Computed values

Compound; Theory; Remark; Height of Zn relative to the top atomic plane of the clean surface [Å]; Shift of Zn from its lattice site [Å]; Zn–Ir nearest-neighbour distance [Å]; Atoms-in-molecules (AIM) charge of zinc [e]; Maximum host-atom displacement [Å]
substitutional Zn at a site 3.8 Å below the Ir(100) surface; rev-vdW-DF2; the real surface reconstructs, unlike this one; -3.78; 0.01; 2.73; 0.58; 0.02